MACE-MPA-0 (machine-learned potential) predicts that Si2MoVN4 (P3m1) (remark: without LO-TO splitting) has a highest-frequency Γ mode without LO–TO splitting of 722 cm^-1.
hybrid DFT (HSE06) predicts that hcp Cd (P63/mmc) (-1.5% uniaxial strain along [11-20]) (remark: without LO-TO splitting) has a highest-frequency Γ mode without LO–TO splitting of 102 cm^-1.